DFT results

K7P (space group C2/c) was studied in DFT-r2SCAN, where its calculated band gap equals 0.00 eV. Within HSE06+D3, C6H5ON2Cl (space group P2_1/c) is found to have a calculated band gap of 4.97 eV. Within r²SCAN+U, CaCoTiAs3O12 (space group R3c) is found to have a calculated band gap of 1.74 eV. Within DFT-r2SCAN, Al4MgCa (space group F-43m) is found to have a calculated band gap of 0.00 eV.